DFT results

Si dangling bond bonded to two O atoms and one Si atom near the interface between SiO2 and Si(111), d_int = 1.4 Å (in a-SiO2, from interface #1)
functional: HSE06
remark: one site in one model; shallow levels aren't counted
equilibrium charge state at EF = E_VBM of Si: 1 e
stable charge state at the Si CBM: 0.00 e